First-principles data

Crystal & System & Theory & F–H interatomic distance for the bond undergoing reaction in the second reactant [angstrom] & MBO of the reacting F–H bond in reactant 2 & Fluorine partial charge in reactant 2 (Hirshfeld scheme) [e] \\
\hline
gas-phase oxidative addition Ru(PhEt) + HF → RuH(PhEt)F & PhEt: ethylbenzene & ωB97X-D3(BJ) & 0.93 & 0.97 & -0.22 \\